Calculations on the reaction Al(hfac)2* + F* + Hhfac(g) → Al(hfac)3* + HF(g) at a top Al atom (originally bonded to 6 F) on α-AlF3(01-12) at its sixfold site (1.92 nm² cell) with ωB97M-V//r²SCAN+rVV10 (remark: not checked against measurements; a state may be metastable) yield a ΔE_uptake of the ligand of 1.44 eV.
With RPBE//r²SCAN+rVV10, we obtain for the reaction Zr(CH3COO)2* + CH3COOH(g) → Zr(CH3COO)3* + H* (on O) at a top Zr atom (originally bonded to 6 O) on pristine monoclinic ZrO2(-111) (cell area 1.33 nm²) (remark: not checked against measurements; a state may be metastable) a ΔE_uptake of the ligand of -0.60 eV.